Simulation summary

At the r²SCAN+rVV10 level, Tl2CuSbS4 (space group I-4, #82) shows an energy above hull of 47 meV/atom, a cohesive energy of 3.32 eV/atom, a density of 5.90 g/cm³ and a formation energy with spin-orbit coupling of -0.282 eV/atom. At the r²SCAN+rVV10 level, BiHgO2Br (space group P21/m) shows an electron mass (at 4° from the normal to the bc plane) of 0.44 m_e, an electron mass (along b) of 1.1 m_e and an electron mass (at 4° from c) of 1.2 m_e.